amorphous-phase InGaZnO4, O atom (bonded to 2 In and 2 Ga; to 1 In and 2 Ga without the defect; 3.42 Å from the defect) at interstitial H (charge -1; as a hydroxyl; nearest metals Ga at 2.4 Å, In at 2.6 Å, Ga at 2.7 Å, Zn at 2.8 Å and In at 3.3 Å) / DFT-r2SCAN (remark: not checked against measurements; a learned potential made the glass; it may ionize in a larger cell; metals trap two of the electrons, and in HSE06 such forms are almost never as stable as charge +1; without the cell's charged background, about 0.2 eV higher per unit of positive charge; with the core hole its sign may differ) / initial-state O 1s core-level shift (CLS) from the mean O binding energy in the defect-free film 0.34 eV / O 1s binding energy shift in the initial-state approximation, relative to the same atom without the defect 0.34 eV
a-In–Ga–Zn–O with cation ratio In:Ga:Zn = 4:2:3, O atom (neighbours Zn at 1.90 Å (which has 4 O), In at 2.13 Å (5 O), In at 2.15 Å (6 O); 2.57 Å from the defect) at interstitial H (charge -1; as H on metal; nearest metals Zn at 1.6 Å, In at 2.1 Å, In at 2.9 Å, In at 3.0 Å and In at 3.1 Å) / DFT-r2SCAN (remark: not checked against measurements; a learned potential made the glass; usually not the lowest form at this charge; without the cell's charged background, about 0.2 eV higher per unit of positive charge; with the core hole its sign may differ) / initial-state O 1s core-level shift (CLS) from the mean O binding energy in the defect-free film -0.73 eV / O 1s binding energy shift in the initial-state approximation, relative to the same atom without the defect -1.09 eV
a-In–Ga–Zn–O with cation ratio In:Ga:Zn = 1:2:1, O atom (bonded to 1 In and 2 Ga; 2.56 Å from the defect) at an O vacancy (charge +2; the missing O was bonded to 3 Ga; nearest metals Ga at 2.5 Å, Ga at 2.6 Å, Ga at 2.8 Å, Zn at 3.5 Å and Ga at 3.6 Å) / DFT-r2SCAN (remark: not checked against measurements; a learned potential made the glass; includes a lasting rearrangement of the glass; without the cell's charged background, about 0.2 eV higher per unit of positive charge; with the core hole its sign may differ) / initial-state O 1s core-level shift (CLS) from the mean O binding energy in the defect-free film 0.16 eV / O 1s binding energy shift in the initial-state approximation, relative to the same atom without the defect -0.07 eV